DFT results

| formula | symmetry | functional | compression modulus [GPa] |
|---|---|---|---|
| Sc3SnO2 | P63/mmc | PBEsol | 132 |
| V2ZrCo3 | P4/mmm, #123 | MACE-MPA-0 (machine-learned potential) | 148 |
| Y4BiS3 | I4/mmm | HSE06 | 83 |
| MgNi2Ga | Fm-3m, #225 | r2SCAN | 138 |